When an N vacancy with added H near the interface of Si3N4 on Si(001) (2.1 Å into the amorphous Si3N4 from interface 1) is calculated with HISS (remark: one site in one model; a lower state of another sort isn't counted; includes a wider rearrangement of the stack; the defect moves or rebonds away from this site; not checked against measurements), the passivation reaction energy referenced to molecular H2 (E_F at Si mid-gap, negative = exothermic) is -3.10 eV.
When the reaction HI(g) → I(surface) + 1/2 H2(g) on InP(110) + 12.2 I/nm² (adsorbed on the bare surface) (in-plane supercell area: 1.47 nm2) is calculated with HSE06//r²SCAN+rVV10 (remark: r2SCAN+rVV10 missed its lab check on metals; a lower structure may exist; a rebuilt layer, which a real surface needn't reach), the mean energy change of the reaction on going from zero to this coverage is -0.57 eV.
When chromium at the [1-10] tilt Σ11 (113) symmetric coincidence-site-lattice grain boundary in FCC Ir (solute coverage of one atom per 0.86 nm²) is calculated with DFT (PBEsol) (remark: only its sign in r2SCAN was checked against measurements), the free-surface minus interface segregation energy per solute atom (Rice-Wang, negative = embrittling), with the most stable site on either fracture surface is -0.07 eV.
When Al on C's site next to N on C's site in C (Fd-3m) (charge -1, spin 1/2, about Cs symmetry, nucleus: C with 4 C at 1.53 to 1.55 Å, 2.36 Å from the atom with the most spin) is calculated with r²SCAN on HSE06 geometries, the N↑ − N↓ in the atom's Voronoi cell is 0.016 electrons.
We ran r²SCAN + T-matrix and Boltzmann transport on Sb on Te's site in ZnTe (F-43m) (charge -1, no free-carrier scattering, 1e20 defects/cm³) (remark: this method missed its lab check on dopants that give free carriers; the defect's scattering is probably a little low; the change in the bonds probably reaches beyond the atoms calculated) and found that its mode-averaged phonon-defect scattering rate at 0.5 THz with only the interatomic force constants (IFCs) perturbed is 0.0048 ns⁻¹, its mode-averaged phonon-defect scattering rate at 1 THz with only the interatomic force constants (IFCs) perturbed is 0.27 ns⁻¹, its mode-averaged phonon-defect scattering rate at 1.5 THz with only the interatomic force constants (IFCs) perturbed is 8.5 ns⁻¹ and its mode-averaged phonon-defect scattering rate at 2 THz with only the interatomic force constants (IFCs) perturbed is 6.5 ns⁻¹.
When an O atom (neighbours Ga at 1.81 Å (which has 3 O), Zn at 1.93 Å (4 O), Zn at 1.98 Å (4 O); 2.87 Å from the defect) at an O vacancy holding one H (charge +1; as H on metal; the missing O was bonded to 1 Ga and 3 Zn; nearest metals Zn at 1.9 Å, Ga at 2.0 Å, Zn at 2.0 Å, Zn at 2.4 Å and Zn at 3.1 Å) in amorphous oxide of Ga and Zn in the atomic ratio 1:5 is calculated with DFT (r2SCAN) (remark: not checked against measurements; a learned potential made the glass; without the cell's charged background, about 0.2 eV higher per unit of positive charge; with the core hole its sign may differ), the initial-state O 1s binding energy relative to the average for oxygen in the defect-free film is -0.64 eV and the O 1s BE shift (initial state only, same atom, defective minus pristine) is -1.24 eV.
We ran CCSD(T) with measured sublimation enthalpies and rev-vdW-DF2's formation energy of the solid on the overall reaction Mo(C6H6)2 (g) + 2SiH2I2 (g) → MoSi2 (s) + C6H6 (g) + 3C2H2 (g) + 4HI (g) and found that its enthalpy change of the reaction at 298 K is 5.20 eV.
When a free-standing 1.2 nm thick (111) film of nickel (Ni) (#225) (6-layer slab) is calculated with DFT (PBEsol) (remark: this method missed its lab check on elements' work functions), the WF is 5.22 eV.
When W on Ga's site in wurtzite GaN (P63mc) (charge +2, spin 1/2, about Cs symmetry, nucleus: Ga with 4 N at 1.92 to 2.00 Å, 3.27 Å from the atom with the most spin, mean of 2 alike) is calculated with hybrid DFT (HSE06) (remark: the isotropic part lacks core polarization), the Fermi contact term for ⁶⁹Ga is 107 MHz and the b(⁶⁹Ga) (axial hf term, A∥ = a + 2b) is 6.72 MHz.
When the etch step (*GeH)(*Si)2Si(OH) + HF(g) → (*GeH)(*Si)2SiF + H2O(g) (HF replacing OH) on Si0.5Ge0.5(100), with OH on each dimer's Si and H on its Ge, on alternate sides of the row (at the Si that starts bonded to O at 1.66, Si at 2.35, Si at 2.36 and Ge at 2.47 Å, whose 1.66 Å bond breaks, 1.22 nm² cell) is calculated with r²SCAN+rVV10 (remark: this method missed its lab check on barriers; one random arrangement of the alloy), the forward barrier from the adsorbed state is 1.13 eV, the TS energy relative to isolated reactants is 0.42 eV and the energy barrier for the back reaction from the adsorbed product complex is 1.29 eV.
When the etch step (*C)2SiH2 + H(g) → (*C)SiH3 + *C• (H• breaking the Si-C back bond, from the Si side; once the site has reacted with 1 H2) on (0001) face of 4H-SiC with one hydrogen atom bonded to every surface silicon atom (lateral cell size: 0.98 nm²) is calculated with r²SCAN+rVV10 (remark: on the hexagonally stacked one of this polytype's two terraces), the change Δp in the outward component of the cell's electric dipole moment from the starting surface to the final state with products adsorbed is 0.02 e Å.
We ran PBE0-D3(BJ)//ωB97X-D3(BJ) on the gas-phase dissociation LaCl2(NEt2) → LaCl2 + NEt2 (remark: not checked against measurements) and found that its bond dissociation energy at 0 K is 3.60 eV.
When acidic hydrolytic cleavage of the Ge-Ge linkage in the Ge cluster model Ge(GeH3)3-GeH3 with aqueous H3O⁺ (3 additional explicit water molecules, 1 M etchant, direct pathway without adduct formation) is calculated with PBE0-D3(BJ)/SMD//B3LYP-D4 (remark: this method missed its lab check; the change with temperature is unreliable; ωB97M-V's barriers for Ge and SiGe are far above those from measured etch rates), the log10 of the reaction rate per bond in 1/s from the Eyring equation at 80 °C with 1 M etchant is -16.6 and the log10 of the reaction rate per bond in 1/s from the Eyring equation at 160 °C with 1 M etchant is -12.7.
We ran hybrid DFT (HSE06) on the near-interface C_Si centre for SiO2 on the polar faces of 4H-SiC, interface model 3 (4H-SiC(000-1)/SiO2, C face, interface 2, 1.6 Å inside the SiC, site coordination 4 C) (remark: one site in one model; a metastable level; this method missed its lab check) and found that its Fermi level above the amorphous SiO2 VBM at which charge states +1 and 0 have equal formation energy is 2.80 eV and its thermodynamic transition level (+1/0), energy below the conduction band minimum of amorphous SiO2 is 4.67 eV.
When boron monophosphide (BP) (#216) (under uniaxial tension along [100], all other stress components relaxed) is calculated with DFT (r2SCAN), the interatomic distance of the most elongated B-P neighbor pair at 12.5% strain in tension is 2.034 Å, the interatomic distance of the most elongated B-P neighbor pair at 15% strain in tension is 2.051 Å, the interatomic distance of the most elongated B-P neighbor pair at 17.5% strain in tension is 2.069 Å, the interatomic distance of the most elongated B-P neighbor pair at 20% strain in tension is 2.089 Å, the interatomic distance of the most elongated B-P neighbor pair at 22.5% strain in tension is 2.109 Å and the interatomic distance of the most elongated B-P neighbor pair at 25% strain in tension is 2.130 Å.
We ran PBEsol on r²SCAN geometries on interstitial Y in amorphous Ti47N33O20 (initial guess: largest voids, structure relaxed, mean across sites) (remark: the same calculation in r2SCAN missed its lab check; a learned potential made the glass; other atoms move most in some hops; single hops understate the barrier to diffusion) and found that its energy barrier of the most facile single hop is 1.83 eV and its solution energy at the saddle point of the lowest-barrier hop, relative to bulk Y is 0.14 eV.
We ran DFT (r2SCAN) on the Be_Zn defect in MgZnO2 (#26) (chemically ordered alloy) and found that its number of unpaired spins in charge state +1 is 1 and its number of unpaired spins in charge state 0 is 0.0.
We ran r²SCAN+rVV10 on tetragonal HfO2:Ba,W (P42/nmc, 6.25% Ba and 6.25% W relative to all cations) (fully relaxed Hf28Ba2W2O64 supercell, one special quasi-random structure) (remark: the tetragonal cell is distorted, and is tetragonal only on average) and found that its V per cation is 34.18 Å^3.
When a Cl atom (in Cl3Si; bonded to Si, and to Hf of the surface; one of 2 alike) of reacted SiCl4 (split into Cl3Si (on Hf and O) and Cl (with no bond to the surface)) on hydroxylated m-HfO2(-111) with 2.3 terminal OH, 2.3 bridging OH and 2.3 H2O per nm² (surface concentration Γ = 0.76 nm⁻²) is calculated with HSE06 ΔSCF on r²SCAN+rVV10 geometries (remark: not checked against measurements; other products may be lower), the chemical shift ΔE_b of the chlorine 2p3/2 binding energy relative to chlorine bonded to silicon in SiCl4 vapour is -2.60 eV.
We ran DFT (r2SCAN) on cleavage on the (101) plane of niobium trialuminide (NbAl3) (#139) (Al3Ti-type structure) (remark: this method missed its lab check; r2SCAN probably overstates the clean faces' magnetism; leaves out plastic flow and lattice trapping) and found that its Griffith K_Ic for the least tough crack-front direction is 1.06 MPa m^0.5 and its maximum Griffith mode-I fracture toughness over crack-front directions is 1.08 MPa m^0.5.
When an O atom (bonded to 1 In and 2 Ga; 2.69 Å from the defect) at an O vacancy holding one H (charge -1; as H on metal; the missing O was bonded to 1 In and 2 Zn; nearest metals Zn at 1.8 Å, In at 1.9 Å, Zn at 1.9 Å, In at 3.1 Å and Ga at 3.5 Å) in In-Ga-Zn oxide (amorphous, 3:1:2 metal atomic ratio) is calculated with LAK on r²SCAN geometries (remark: such values missed their lab check; a learned potential made the glass; it may ionize in a larger cell; metals trap two of the electrons, and in HSE06 such forms are almost never as stable as charge +1), the ¹⁷O NMR quadrupolar coupling parameter C_Q is 4.37 MHz.
When Al on Ga's site next to a vacancy of O in β-Ga2O3 (C2/m) (on the Ga site with 6 O neighbours at a mean 2.00 Å and the O site with 4 Ga neighbours at a mean 2.01 Å, net spin 0 μB at charge +2 and 1 μB at charge +1, in a metastable form at charge +1) is calculated with DFT (r2SCAN) (remark: one charge is never the lowest (negative U); it has rearranged away from the named sites; the pair isn't bound at some charges; this method missed its lab check), the (+2/+1) CTL above the VBM is 2.93 eV and the (+2/+1) CTL below the CBM is 0.09 eV.
We ran a collision-limit estimate on r²SCAN-D4//PBE0-D3(BJ) on the gas-phase reaction WCl5(AsH3) → WCl5 + AsH3 (remark: not checked against measurements; spin-orbit coupling is treated only roughly; at the collision or kT/h limit) and found that its log10 of an upper bound on the high-pressure rate constant in s⁻¹ at 300 °C is 13.1.
We ran PBEsol at r²SCAN's lattice on the (Ga_As + Si_As) complex in zinc-blende gallium monoarsenide (#216) (charge -1, Cs symmetry, local vibrational mode: the 3rd highest of 3) (remark: the structure may be metastable in r2SCAN) and found that its harmonic wavenumber for a supercell of 64 lattice sites with single-k-point sampling is 302 cm⁻¹.
We ran r²SCAN+rVV10 on a shorted capacitor of wurtzite Al0.67Sc0.33N (0001) between Ti-ended TiN(111) electrodes (8 cation planes thick, ordered alloy with zigzag chains of the rarer cation, rock-salt TiN strained to fit the film, single domain, with Si in place of all the outermost cations at its top interface) (remark: not checked against measurements; the electrode is strained by up to 5.6%; an interface reacted) and found that its areal energy difference ΔE/A (polarised up minus polarised down) is -1.13 J/m².
When the (C_Si + Ti_Si) complex in β-trisilicon tetranitride (#176) (charge -3, spin 1/2, about C1 symmetry, nucleus: Ti with 4 N at 1.91 to 2.07 Å, part of the defect and with the most spin) is calculated with DD-PBE0 on HSE06 geometries (remark: transition-metal guests' couplings missed their lab check; the orbital term is left out, and may be large), the axial component of the ⁴⁷Ti hyperfine tensor, (A∥ − a_iso)/2 is 15.6 MHz.
We ran HSE06 on r²SCAN+rVV10 geometries on titanium-doped Hf0.75Zr0.25O2 in the polar Pca2_1 phase, Ti on 6.25% of cation sites (stress-free, one Hf23Zr7Ti2O64 SQS, homogeneous ferroelectric reversal along the tetragonal-mediated path) and found that its calculated bandgap energy (at the transition state) is 4.9 eV.
We ran DFT (r2SCAN) on an O atom (bonded to 2 In, 1 Ga and 1 Zn at 1.95 to 2.30 Å) (the higher in coupling of 2 such) in In-Ga-Zn oxide (amorphous, 2:1:1 metal atomic ratio) (non-defective cell, melt-quench realization 8) (remark: such values missed their lab check; a learned potential made the glass) and found that its ¹⁷O NMR quadrupolar coupling parameter C_Q is -1.60 MHz and its quadrupole asymmetry parameter η is 0.58.
When a Si vacancy with added H near the interface of SiO2 on Si0.75Ge0.25(001) strained to Si (0.9 Å from interface 1 on the Si0.75Ge0.25 side) is calculated with DFT (r2SCAN) (remark: one site in one model; one charge is only metastable; the passivant doesn't stay bonded at the defect; the defect moves or rebonds away from this site; includes a wider rearrangement of the stack; the same calculation in HSE06 missed its lab check), the (+1/0) charge transition level above the VBM of Si0.75Ge0.25 is -0.17 eV.
When the (Ga_Zr + Ta_Zr) complex in baddeleyite (zirconium(IV) oxide) (charge -1, spin 1/2, about C1 symmetry, nucleus: Ga with 6 O at 1.92 to 2.23 Å, part of the defect, 3.71 Å from the atom with the most spin) is calculated with DD-PBE0 on HSE06 geometries, the nuclear quadrupole coupling constant (NQCC) of gallium-69 is 10.4 MHz and the N↑ − N↓ in the atom's Voronoi cell is 0.002 electrons.
We ran PBEsol (partly with r²SCAN force constants) + T-matrix and Boltzmann transport on interstitial Al in zinc-blende GaP (F-43m) (charge +1, no free-carrier scattering, 1e20 defects/cm³, 300 K, relaxation-time approximation) (remark: the same calculation in r2SCAN missed its lab check on dopants that give free carriers; the defect's scattering is probably a little low; may not be converged in the phonon mesh) and found that its 50% accumulation frequency of the lattice thermal conductivity is 1.2 THz and its phonon mean free path Λ corresponding to a normalized cumulative thermal conductivity of 50% is 720 nm.
We ran optB88-vdW//rev-vdW-DF2 on dissociation of adsorbed TaBr into adsorbed Ta and Br on Al-terminated Al3Ta(110) precovered with 17.9 Ta per nm² (periodic surface cell of 1.4 square nanometres) (remark: the same calculation in rev-vdW-DF2 missed its lab check on clean surfaces' barriers) and found that its E_TS − E_IS, with the adsorbed reactant as initial state is 0.04 eV, its E_TS − E(separately adsorbed products) is 0.34 eV and its ΔE_a,app (covered − clean), with gas-phase reference states is -3.01 eV.